Calculated properties

Q: What does DFT (r2SCAN) give for Ba2Pd4PtSb3 (P-4m2)?
A: The absorption of a small sphere in water (400 to 700 nm) is 26 μm²/μm³ and the absorption of a small sphere in water (700 to 1350 nm) is 8.8 μm²/μm³.

Task: estimate the DFT (r2SCAN) result for Ca2NiPdZn (Imm2).
Answer: absorption of a small sphere in water (400 to 700 nm) 23 μm²/μm³ and absorption of a small sphere in water (700 to 1350 nm) 7.4 μm²/μm³

Q: What does DFT (r2SCAN) give for ScNb4S8 (P6_3/mmc)?
A: The absorption of a small sphere in water (400 to 700 nm) is 8.4 μm²/μm³ and the absorption of a small sphere in water (700 to 1350 nm) is 1.5 μm²/μm³.

Q: What does r2SCAN+rVV10 give for Ba2GaBiP (P2_1/m)?
A: The absorption of a small sphere in water (400 to 700 nm) is 13 μm²/μm³ and the absorption of a small sphere in water (700 to 1350 nm) is 7.6 μm²/μm³.

Task: estimate the DFT (r2SCAN) result for Zr3Pd2In (P4/mmm).
Answer: absorption of a small sphere in water (400 to 700 nm) 20 μm²/μm³ and absorption of a small sphere in water (700 to 1350 nm) 5.7 μm²/μm³

Q: What does DFT (r2SCAN) give for La2Cu3Ga2 (C2/m)?
A: The absorption of a small sphere in water (400 to 700 nm) is 22 μm²/μm³ and the absorption of a small sphere in water (700 to 1350 nm) is 4.8 μm²/μm³.

Q: What does DFT (r2SCAN) give for PdSe (P4_2/mmc)?
A: The absorption of a small sphere in water (400 to 700 nm) is 15 μm²/μm³ and the absorption of a small sphere in water (700 to 1350 nm) is 2.0 μm²/μm³.

Task: estimate the DFT (r2SCAN) result for PdCuSb4 (P2_1/c).
Answer: absorption of a small sphere in water (400 to 700 nm) 9.9 μm²/μm³ and absorption of a small sphere in water (700 to 1350 nm) 3.1 μm²/μm³